With B3LYP-D4/C-PCM, we obtain for aqueous-phase Si–N bond cleavage by H2O, assisted by H3PO4, at the SiF2-NH linkage of the ring SiF2NH(SiH2NH) (cluster model of silicon nitride) (3 further explicit waters, etchant at 1 mol/L, associative path) (remark: this method missed its lab check; another path, with a much lower barrier, may be taken instead; ωB97M-V's Si-N barriers are far below those from measured etch rates) a Gibbs energy change at 25 °C on going from the structure at the foot of the ωB97M-V barrier to the one at its top of 58.4 kJ/mol.
Calculations on the cleavage of the Sn–O bond by HF in water for the SnF3-OSn(OH)3 cluster model of SnO2 (3 further explicit waters, etchant at 1 mol/L, a path on which the metal first binds the new group) with B3LYP-D4/C-PCM (remark: this method missed its lab check; the metal has fewer neighbors than in many solids, so may react far more easily than its film; the metal may hold too few waters; ωB97M-V's barriers on metals are below measured ones; forms with a further bridge, which can be much lower, were left out) yield a Gibbs energy change at 25 °C on going from the structure at the foot of the ωB97M-V barrier to the one at its top of 71.4 kJ/mol.
With B3LYP-D4/C-PCM, we obtain for the aqueous cleavage of the Si-O bond of Si(OH)3-OSi(OH)2F (a cluster model of SiO2) by OH⁻ (3 further explicit waters, etchant at 1 mol/L, associative path) (remark: this method missed its lab check) a Gibbs energy change at 25 °C on going from the structure at the foot of the ωB97M-V barrier to the one at its top of 82.0 kJ/mol.
With B3LYP-D4/C-PCM, we obtain for the aqueous cleavage of the Ti-O bond of Ti(OH)F2-OTi(OH)3 (a cluster model of TiO2) by HF (3 further explicit waters, etchant at 1 mol/L, a path on which the metal first binds the new group) (remark: this method missed its lab check; rough, as its top isn't a saddle; the metal has fewer neighbors than in many solids, so may react far more easily than its film; the metal may hold too few waters; ωB97M-V's barriers on metals are below measured ones; forms with a further bridge, which can be much lower, were left out) a Gibbs energy change at 25 °C on going from the structure at the foot of the ωB97M-V barrier to the one at its top of 46.7 kJ/mol.
With B3LYP-D4/C-PCM, we obtain for Si–N bond cleavage by aqueous OH⁻ in the silicon nitride cluster model SiF3-N(SiH3)2 (2 further explicit waters, etchant at 1 mol/L, associative path) (remark: this method missed its lab check; ωB97M-V's Si-N barriers are far below those from measured etch rates) a Gibbs energy change at 25 °C on going from the structure at the foot of the ωB97M-V barrier to the one at its top of 76.6 kJ/mol.
With B3LYP-D4/C-PCM, we obtain for the oxidation of the Ge–H bond in the Ge cluster model GeH(GeH3)(OH)-H by H2O2 in aqueous solution (3 further explicit waters, etchant at 1 mol/L, multistep oxidation) (remark: this method missed its lab check; ωB97M-V's barriers for Ge and SiGe are far above those from measured etch rates) a Gibbs energy change at 25 °C on going from the structure at the foot of the ωB97M-V barrier to the one at its top of 143.1 kJ/mol.
With B3LYP-D4/C-PCM, we obtain for the aqueous cleavage of the Ga-O bond of Ga(OH)2(H2O)-OGa(OH)2(H2O) (a cluster model of Ga2O3) by acid hydrolysis with H3O⁺ (3 further explicit waters, etchant at 1 mol/L, hydrolysis) (remark: this method missed its lab check; the metal has fewer neighbors than in many solids, so may react far more easily than its film; the metal may hold too few waters; ωB97M-V's barriers on metals are below measured ones; forms with a further bridge, which can be much lower, were left out) a Gibbs energy change at 25 °C on going from the structure at the foot of the ωB97M-V barrier to the one at its top of 31.5 kJ/mol.
Calculations on water attack facilitated by H3PO4(aq) on the SiN_x model cluster Si(OH)3-NHSiF3 with rupture of the Si–N bond (3 further explicit waters, etchant at 1 mol/L, associative path) with B3LYP-D4/C-PCM (remark: this method missed its lab check; ωB97M-V's Si-N barriers are far below those from measured etch rates) yield a Gibbs energy change at 25 °C on going from the structure at the foot of the ωB97M-V barrier to the one at its top of 71.5 kJ/mol.
With B3LYP-D4/C-PCM, we obtain for the aqueous cleavage of the Ge-Ge bond of GeH2(GeH3)-GeH3 (a cluster model of germanium) by HF2⁻ (4 further explicit waters, etchant at 1 mol/L, direct path with no adduct) (remark: this method missed its lab check; rough, as its top isn't a saddle; ωB97M-V's barriers for Ge and SiGe are far above those from measured etch rates) a Gibbs energy change at 25 °C on going from the structure at the foot of the ωB97M-V barrier to the one at its top of 152.2 kJ/mol.
Calculations on the aqueous cleavage of the Si-N bond of Si(OSi(OH)3)(OH)2-NHSiH3 (a cluster model of nitride with silica on it) by H3PO4 with H3O⁺ (3 further explicit waters, etchant at 1 mol/L, its parts already together, associative path) with B3LYP-D4/C-PCM (remark: this method missed its lab check; ωB97M-V's Si-N barriers are far below those from measured etch rates) yield a Gibbs energy change at 25 °C on going from the structure at the foot of the ωB97M-V barrier to the one at its top of 5.9 kJ/mol.
Calculations on acid-mediated hydrolysis of the silicon–chlorine bond by aqueous H3O⁺ on a halogen-etched silicon surface modeled as a Si(SiH3)3–Cl cluster (2 further explicit waters, etchant at 1 mol/L, associative path) with B3LYP-D4/C-PCM (remark: this method missed its lab check; rough, as its top isn't a saddle; probably too high, as the hydronium must stay beside the bond) yield a Gibbs energy change at 25 °C on going from the structure at the foot of the ωB97M-V barrier to the one at its top of 89.7 kJ/mol.
Calculations on the cleavage of the Ta–O bond by HF in water for the TaO(OH)2-OTaO(OH)2 cluster model of Ta2O5 (2 further explicit waters, etchant at 1 mol/L, a path on which the metal first binds the new group) with B3LYP-D4/C-PCM (remark: this method missed its lab check; the vibrations don't confirm a saddle; the metal has fewer neighbors than in many solids, so may react far more easily than its film; the metal may hold too few waters; ωB97M-V's barriers on metals are below measured ones; forms with a further bridge, which can be much lower, were left out) yield a Gibbs energy change at 25 °C on going from the structure at the foot of the ωB97M-V barrier to the one at its top of 63.8 kJ/mol.
With B3LYP-D4/C-PCM, we obtain for the aqueous cleavage of the In-N bond of In(OH)F(H2O)-NHIn(OH)2(H2O) (a cluster model of InN) by OH⁻ (3 further explicit waters, etchant at 1 mol/L, hydrolysis) (remark: this method missed its lab check; the metal has fewer neighbors than in many solids, so may react far more easily than its film; the metal may hold too few waters; ωB97M-V's barriers on metals are below measured ones; forms with a further bridge, which can be much lower, were left out) a Gibbs energy change at 25 °C on going from the structure at the foot of the ωB97M-V barrier to the one at its top of 60.7 kJ/mol.
With B3LYP-D4/C-PCM, we obtain for the aqueous oxidation of the Si-Si bond of SiF-Si at a corner of a ten-atom cage cut from silicon and capped with H, as on a (111) face (a cluster model of silicon) by HO2⁻ (3 further explicit waters, etchant at 1 mol/L, multistep oxidation) (remark: this method missed its lab check) a Gibbs energy change at 25 °C on going from the structure at the foot of the ωB97M-V barrier to the one at its top of 43.8 kJ/mol.
Calculations on Si-O bond breaking by acid hydrolysis (H3O⁺, aqueous) in the SiF3-OSi(OH)3 cluster model of SiO2 (6 further explicit waters, etchant at 1 mol/L, associative path) with B3LYP-D4/C-PCM (remark: this method missed its lab check; probably too high, as the hydronium must stay beside the bond) yield a Gibbs energy change at 25 °C on going from the structure at the foot of the ωB97M-V barrier to the one at its top of 32.9 kJ/mol.
Calculations on H3O⁺-mediated hydrolysis of the Si-H bond of the SiH2(GeH3)-H cluster (model for SiGe) in water (3 further explicit waters, etchant at 1 mol/L, direct path with no adduct) with B3LYP-D4/C-PCM (remark: this method missed its lab check; probably too high, as the hydronium must stay beside the bond) yield a Gibbs energy change at 25 °C on going from the structure at the foot of the ωB97M-V barrier to the one at its top of 139.9 kJ/mol.
Calculations on SiGe etching by aqueous HF2⁻ plus NH4⁺ (cluster Si(GeH3)2(OH)-GeH3, Si-Ge bond broken) (3 further explicit waters, etchant at 1 mol/L, its parts already together, associative path) with B3LYP-D4/C-PCM (remark: this method missed its lab check; ωB97M-V's barriers for Ge and SiGe are far above those from measured etch rates) yield a Gibbs energy change at 25 °C on going from the structure at the foot of the ωB97M-V barrier to the one at its top of 68.5 kJ/mol.
With B3LYP-D4/C-PCM, we obtain for aqueous W-O scission with OH⁻ as the etching species (WO2(OH)-OWO2OH cluster for WO3) (6 further explicit waters, etchant at 1 mol/L, hydrolysis) (remark: this method missed its lab check; the metal has fewer neighbors than in many solids, so may react far more easily than its film; the metal may hold too few waters; ωB97M-V's barriers on metals are below measured ones; forms with a further bridge, which can be much lower, were left out) a Gibbs energy change at 25 °C on going from the structure at the foot of the ωB97M-V barrier to the one at its top of 49.0 kJ/mol.
With B3LYP-D4/C-PCM, we obtain for the cleavage of the Sn–O bond by H3PO4 in water for the Sn(OH)3-OSn(OH)3 cluster model of SnO2 (4 further explicit waters, etchant at 1 mol/L, a path on which the metal first binds the new group) (remark: this method missed its lab check; rough, as its top isn't a saddle; the metal has fewer neighbors than in many solids, so may react far more easily than its film; the metal may hold too few waters; ωB97M-V's barriers on metals are below measured ones; forms with a further bridge, which can be much lower, were left out) a Gibbs energy change at 25 °C on going from the structure at the foot of the ωB97M-V barrier to the one at its top of 33.9 kJ/mol.
Calculations on breaking of the Si-H bond of SiF3-H by OH⁻ ions accompanied by N(CH3)4⁺ in aqueous solution (3 further explicit waters, etchant at 1 mol/L, its parts already together, associative path) with B3LYP-D4/C-PCM (remark: this method missed its lab check; another path, with a much lower barrier, may be taken instead) yield a Gibbs energy change at 25 °C on going from the structure at the foot of the ωB97M-V barrier to the one at its top of 105.4 kJ/mol.
Calculations on aqueous Si-O scission with OH⁻ as the etching species (Si(OH)3-OSiH3 cluster for SiO2) (6 further explicit waters, etchant at 1 mol/L, associative path) with B3LYP-D4/C-PCM (remark: this method missed its lab check) yield a Gibbs energy change at 25 °C on going from the structure at the foot of the ωB97M-V barrier to the one at its top of 77.0 kJ/mol.
Calculations on Si-Si bond cleavage in Si(OH)3-SiH(SiH3)2 (a cluster model of silicon) by OH⁻ in aqueous solution (3 further explicit waters, etchant at 1 mol/L, associative path) with B3LYP-D4/C-PCM (remark: this method missed its lab check) yield a Gibbs energy change at 25 °C on going from the structure at the foot of the ωB97M-V barrier to the one at its top of 65.7 kJ/mol.
Calculations on the aqueous cleavage of the Si-O bond of Si-OH at a corner of the cube Si8O12, whose other corners bear H (a cluster model of SiO2) by HF2⁻ (3 further explicit waters, etchant at 1 mol/L, associative path) with B3LYP-D4/C-PCM (remark: this method missed its lab check) yield a Gibbs energy change at 25 °C on going from the structure at the foot of the ωB97M-V barrier to the one at its top of 64.1 kJ/mol.
Calculations on neutral aqueous hydrolysis of SiF3–OSi(OH)3 (a cluster mimicking SiO2) at the Si–O bond (4 further explicit waters, in pure water, associative path) with B3LYP-D4/C-PCM (remark: this method missed its lab check) yield a Gibbs energy change at 25 °C on going from the structure at the foot of the ωB97M-V barrier to the one at its top of 29.1 kJ/mol.